Calculated properties

Crystal & Case & Theory & Result \\
\hline
the first intermediate in the aqueous cleavage of the Si-N bond of Si(NHSiH3)3-NH2 (a cluster model of silicon nitride) by HF with HCl & 3 further explicit waters, etchant at 1 mol/L, its parts already together, associative path; at this point: adduct & ωB97M-V/SMD//B3LYP-D4 & Si-N Wiberg bond order (bond to the leaving group) 0.44; intrinsic atomic orbital charge on the central Si 1.75 e; intrinsic atomic orbital charge on the leaving N -0.77 e; Si-F Wiberg bond order (new bond) 0.44 \\
the second transition state in the aqueous cleavage of the Si-N bond of SiF3-N(SiH3)2 (a cluster model of silicon nitride) by H3PO4 with H3O⁺ & 3 further explicit waters, etchant at 1 mol/L, its parts already together, associative path; at this point: H transfer & ωB97M-V/SMD//B3LYP-D4 & Si-N Wiberg bond order (bond to the leaving group) 0.62; intrinsic atomic orbital charge on the central Si 1.99 e; intrinsic atomic orbital charge on the leaving N -1.22 e \\